Simulation summary

At the r2SCAN+rVV10 level, a vacuum-separated ZrO2 (101) slab containing 6 cation planes and constructed from the tetragonal structure (space group P42/nmc) (indexed on a 3.6 × 3.6 × 5.2 Å cell, bare, doped with 1 Al for Zr and 1 F for O per 45 Å² cell, dopants in the second cation layer) (remark: not checked against measurements) shows a shortest distance from Al to F of 1.83 Å and a mean change in the bond vectors far from the dopants of 0.03 Å.